CdB4Sn in Pmmm, Li substituting for Cd, 1 in 4; r2SCAN+rVV10; mean density of states in a window of roughly ±0.4 eV centred on EF: 0.248 states/eV per atom
Ti2TaNbSi8 in Cm; r²SCAN; mean density of states in a window of roughly ±0.4 eV centred on EF: 0.360 states/eV per atom
W3Ge2Si4 in Fmm2; r²SCAN; mean density of states in a window of roughly ±0.4 eV centred on EF: 0.129 states/eV per atom
Pd2Au3Cu2Si3 in P2/m; LAK; mean density of states in a window of roughly ±0.4 eV centred on EF: 0.299 states/eV per atom
hexagonal rhenium carbide Re2C in P63/mmc, no. 194, neutral oxygen in an interstitial position (O_i), 24-atom cell; GGA-PBEsol; mean density of states in a window of roughly ±0.4 eV centred on EF: 0.357 states/eV per atom
rhombohedral hafnium zirconium carbide HfZrC2 in R-3m, no. 166, neutral zirconium antisite on the hafnium site (Zr_Hf), 28-atom cell; GGA-PBE; mean density of states in a window of roughly ±0.4 eV centred on EF: 0.156 states/eV per atom
FeCoC2O6 in R-3, Ga substituting for Co, 1 in 4; LDA (remark: doubtful); mean density of states in a window of roughly ±0.4 eV centred on EF: 0.630 states/eV per atom; degree of spin polarisation around EF: -93.44 %
TiBr3 (titanium tribromide), isolated sheet; r²SCAN (remark: doubtful); mean density of states in a window of roughly ±0.4 eV centred on EF: 0.382 states/eV per atom; degree of spin polarisation around EF: 99.80 %
trigonal Pt4Se4TeS3 in P3m1, no. 156; PBE+D3(BJ); mean density of states in a window of roughly ±0.4 eV centred on EF: 0.234 states/eV per atom; mixing energy relative to PtSeTe and PtSeS in the P3m1 structure: 15.82 meV/atom
trigonal TaMoS2Se2 in P3m1, no. 156, bismuth replacing selenium (Bi_Se) (next to 3 Mo), 1 in 8; r²SCAN; mean density of states in a window of roughly ±0.4 eV centred on EF: 0.497 states/eV per atom
trigonal zirconium titanium carbide ZrTi2C3 in P-3m1, no. 164, neutral zirconium-site vacancy (V_Zr), 24-atom cell; r2SCAN+SOC; mean density of states in a window of roughly ±0.4 eV centred on EF: 0.279 states/eV per atom
hexagonal Ni2SbTe2 in P63/mmc, no. 194; rev-vdW-DF2; mean density of states in a window of roughly ±0.4 eV centred on EF: 0.539 states/eV per atom
TiTaSi4 in C2/m; GGA-PBEsol; mean density of states in a window of roughly ±0.4 eV centred on EF: 0.418 states/eV per atom
tetragonal lanthanum nickel silicide LaNiSi in I41md, no. 109; r²SCAN; mean density of states in a window of roughly ±0.4 eV centred on EF: 0.705 states/eV per atom
monoclinic Mo4Se3Te5 in Pm, no. 6, indium replacing molybdenum (In_Mo) (site 4 of 4), 25% In; GGA-PBE; mean density of states in a window of roughly ±0.4 eV centred on EF: 0.490 states/eV per atom
θ-CuGa2, silicon replacing gallium (Si_Ga), 1 in 16; GGA-PBEsol; mean density of states in a window of roughly ±0.4 eV centred on EF: 0.267 states/eV per atom
WMoAl10 in P312, Hg substituting for Al (site 4 of 5), 1 in 30; r²SCAN; mean density of states in a window of roughly ±0.4 eV centred on EF: 0.185 states/eV per atom
SnSi3 in P21/m, Bi substituting for Sn, 1 in 8; AM05; mean density of states in a window of roughly ±0.4 eV centred on EF: 0.219 states/eV per atom
Hf2AgCd in P4mm, neutral Cd interstitial, under -1.5% of biaxial strain in the (001) plane, 32-atom cell; vdW-DF-C09; mean density of states in a window of roughly ±0.4 eV centred on EF: 0.499 states/eV per atom
hexagonal strontium platinum antimonide SrPtSb in P-6m2, no. 187, tin replacing antimony (Sn_Sb), under +0.75% of biaxial strain in the (0001) plane (on the ordered crystal's own axes), 12.5% Sn; GGA-PBEsol; mean density of states in a window of roughly ±0.4 eV centred on EF: 0.479 states/eV per atom
tetragonal SrAg2Sn2 intermetallic in I4/mmm, no. 139; LDA; mean density of states in a window of roughly ±0.4 eV centred on EF: 0.333 states/eV per atom
Ge3Si2C in Cm; r²SCAN; mean density of states in a window of roughly ±0.4 eV centred on EF: 0.069 states/eV per atom
HfTa2C3 in I4/mmm; r²SCAN; mean density of states in a window of roughly ±0.4 eV centred on EF: 0.274 states/eV per atom
tetragonal vanadium tantalum carbide VTaC2 in P4/mmm, no. 123, titanium replacing tantalum (Ti_Ta), 1 in 8; r2SCAN+D3(BJ)-ATM; mean density of states in a window of roughly ±0.4 eV centred on EF: 0.451 states/eV per atom
orthorhombic hafnium titanium silicide HfTiSi2 in Pmc21, no. 26; rev-vdW-DF2; mean density of states in a window of roughly ±0.4 eV centred on EF: 0.373 states/eV per atom
tetragonal Y2AsBr3 in P4/mmm, no. 123; SCAN; mean density of states in a window of roughly ±0.4 eV centred on EF: 0.205 states/eV per atom
tetragonal Li2Fe2PAs in P4mm, no. 99, neutral iron antisite on the arsenic site (Fe_As), 24-atom cell; GGA-PBEsol; mean density of states in a window of roughly ±0.4 eV centred on EF: 0.638 states/eV per atom; degree of spin polarisation around EF: -8.63 %; total magnetization of the cell: 5.873 Bohr magnetons; highest spin moment of any atom: 2.453 Bohr magnetons
PtPd2NiGe4 in Pm, As substituting for Ge (next to 2 Ni, 3 Pd and 1 Pt), 25% As; WC; mean density of states in a window of roughly ±0.4 eV centred on EF: 0.389 states/eV per atom
trigonal Hf2ZrS5Te in P3m1, no. 156, neutral zirconium-site vacancy (V_Zr), 36-atom cell; PBE+D3(BJ) (remark: doubtful); mean density of states in a window of roughly ±0.4 eV centred on EF: 0.206 states/eV per atom
GaB2As3 in P3m1, neutral F interstitial, 36-atom cell; LDA; mean density of states in a window of roughly ±0.4 eV centred on EF: 0.062 states/eV per atom
rhombohedral strontium hafnium phosphide SrHfP2 in R-3m, no. 166, yttrium replacing strontium (Y_Sr), 1 in 7; GGA-PBEsol; mean density of states in a window of roughly ±0.4 eV centred on EF: 0.173 states/eV per atom
tetragonal lanthanum iridium germanide LaIrGe in I41md, no. 109; r²SCAN; mean density of states in a window of roughly ±0.4 eV centred on EF: 0.583 states/eV per atom